crystal & symmetry & case & functional & result \\
\hline
Ba2WO5 & Pnma, no. 62 & T = 300 K & r2SCAN meta-GGA & lattice thermal conductivity along the a axis 1.2 W/m·K; b-direction phonon thermal conductivity kph 2.3 W/m·K; lattice thermal conductivity along [001] 1.0 W/m·K \\
K3Cu3P2 & R-3m, no. 166 & - & r2SCAN meta-GGA & frequency of the strongest Raman-active phonon 331 cm^-1; area percentage of the strongest Raman peak 84; scattering efficiency of the strongest Raman-active phonon 1000 ×10⁻⁹ per cm per sr; total Raman efficiency S_tot 1200 ×10⁻⁹ per cm per sr; average electronic contribution to the dielectric constant 6.74 \\